Simulation summary

Formula; Case; Method; Remark; Result
gas-phase oxidative addition Ru(chd)(CO)2 + CH4 → RuH(CH3)(chd)(CO)2; chd: 1,3-cyclohexadiene; transition-state theory with Eckart tunneling on PW6B95-D3(BJ)//ωB97X-D3(BJ); "the same calculation in ωB97M-V missed its lab check on rates; may be far slower at low pressure"; "base-10 logarithm of the limiting high-pressure rate constant k∞ in cm³ molecule⁻¹ s⁻¹ at 100 °C -24.3; base-10 logarithm of the limiting high-pressure rate constant k∞ in cm³ molecule⁻¹ s⁻¹ at 200 °C -21.9; base-10 logarithm of the limiting high-pressure rate constant k∞ in cm³ molecule⁻¹ s⁻¹ at 300 °C -20.4; base-10 logarithm of the limiting high-pressure rate constant k∞ in cm³ molecule⁻¹ s⁻¹ at 400 °C -19.3"
protolytic elimination of HCl from BCl3 + CH3OH to form BCl2OCH3 in the gas phase; -; transition-state theory with Eckart tunneling on r2SCAN-D4//ωB97X-D3(BJ); the same calculation in ωB97M-V missed its lab check on rates; "base-10 logarithm of the limiting high-pressure rate constant k∞ in cm³ molecule⁻¹ s⁻¹ at 100 °C -15.3; base-10 logarithm of the limiting high-pressure rate constant k∞ in cm³ molecule⁻¹ s⁻¹ at 200 °C -15.0; base-10 logarithm of the limiting high-pressure rate constant k∞ in cm³ molecule⁻¹ s⁻¹ at 300 °C -14.8; base-10 logarithm of the limiting high-pressure rate constant k∞ in cm³ molecule⁻¹ s⁻¹ at 400 °C -14.6"
insertion reaction SiBr4 + SiCl2 → SiBr3SiBrCl2 in the gas phase; -; transition-state theory with Eckart tunneling on CCSD(T)//ωB97X-D3(BJ); "the same calculation in ωB97M-V missed its lab check on rates; may be far slower at low pressure; its basis overbinds saddles with such heavy atoms, so the barrier is probably too low"; "base-10 logarithm of the limiting high-pressure rate constant k∞ in cm³ molecule⁻¹ s⁻¹ at 100 °C -21.6; base-10 logarithm of the limiting high-pressure rate constant k∞ in cm³ molecule⁻¹ s⁻¹ at 200 °C -20.2; base-10 logarithm of the limiting high-pressure rate constant k∞ in cm³ molecule⁻¹ s⁻¹ at 300 °C -19.2; base-10 logarithm of the limiting high-pressure rate constant k∞ in cm³ molecule⁻¹ s⁻¹ at 400 °C -18.6"
gas-phase H2O activation by NiCl2 through oxidative addition to yield NiH(OH)Cl2; -; transition-state theory with Eckart tunneling on PW6B95-D3(BJ)//ωB97X-D3(BJ); "the same calculation in ωB97M-V missed its lab check on rates; needs a change of spin, so may be far slower; may be far slower at low pressure; a path in another spin may be far faster"; "decadic logarithm of the infinite-pressure rate coefficient in cm³ s⁻¹ molecule⁻¹ for the triplet route at 100 °C -53.3; decadic logarithm of the infinite-pressure rate coefficient in cm³ s⁻¹ molecule⁻¹ for the triplet route at 200 °C -44.4; decadic logarithm of the infinite-pressure rate coefficient in cm³ s⁻¹ molecule⁻¹ for the triplet route at 300 °C -38.5; decadic logarithm of the infinite-pressure rate coefficient in cm³ s⁻¹ molecule⁻¹ for the triplet route at 400 °C -34.4"